First-principles data

Calculations on a neutral N vacancy defect (site 2 of 2) in YHf5N6 (No. 12) (36-atom supercell) with DFT (PBEsol) yield a density of states within about 0.4 eV of the Fermi level of 0.301 states/eV per atom. With DFT (PBEsol), we obtain for Ru5Sn7 (No. 107) a density of states within about 0.4 eV of the Fermi level of 0.704 states/eV per atom.